We ran r²SCAN on Sc7O6N2 (P-1) and found that its bulk modulus is 177 GPa.

When Al16P8I13Br11 (P1) is calculated with PBE0, the formation energy is -0.9 eV/atom.

When cobalt telluride (Co₁₀Te₃) (P6₃/mmc) is calculated with r2SCAN, with faces that a learned potential relaxed and DFT didn't, the formation energy of a 5 nm particle, from slabs that a learned potential relaxed and DFT didn't is 0.258 eV per atom.

We ran HSE06+D3 on cesium tantalum antimonide (CsTaSb₂) (I4̄2d) and found that its computed least direct gap is 0.50 eV, its density is 5.43 g/cm³ and its energy above competing phases is 731 meV/atom.